First-principles data

crystal  space group  system  method  remark  result
V2HfTa2C5  R3m  N substituting for C (next to 3 Hf and 3 Ta), 1 in 20  hybrid DFT (HSE06)  doubtful: the cell isn't fully relaxed  substitutional energy -1.17 eV
ZrRuPdGa  I-4m2  -  DFT (PBEsol)  -  elastic stiffness coefficient c<sub>13</sub> 161.3 GPa; elastic stiffness coefficient c<sub>33</sub> 255.0 GPa; elastic stiffness coefficient c<sub>44</sub> 79.27 GPa; Poisson's ratio ν<sub>H</sub> in the Hill approximation 0.346; longitudinal wave velocity of the polycrystalline aggregate 5.302 km/s; aggregate shear-wave velocity V<sub>S</sub> 2.574 km/s
trigonal Ti<sub>4</sub>CP<sub>2</sub>N  P-3m1  -  HSEsol  -  density of electronic states g(E) within roughly 0.2 eV on either side of the Fermi level 0.338 states/eV per atom
orthorhombic ordered MgSe<sub>0.25</sub>Te<sub>0.75</sub>  Amm2  -  GLLB-SC  -  directionally averaged hole effective mass (harmonic mean) 0.518 m_0